First-principles data

r²SCAN+rVV10 gives the etch step (*Ge)(*Si)(*SiH)GeF + HF(g) + H2O(g) → (*Si)(*SiH)GeF2 + *GeH + H2O(g) (HF breaking the Ge-Ge back bond, with H2O as the proton's relay) on hydrogen-passivated Si$_{0.5}$Ge$_{0.5}$(100)-2×1 surface with a single H bonded to every dimer atom (initial d(Ge–F) = 1.77 Å, d(Ge–Si) = 2.40 and 2.47 Å, d(Ge–Ge) = 2.44 Å at the reacting Ge, cleaved bond 2.44 Å, cell area 1.22 nm²) (remark: one random arrangement of the alloy) a length of the new germanium–fluorine bond in the reaction product of 1.75 Å and a length of the new germanium–hydrogen bond in the reaction product of 1.54 Å.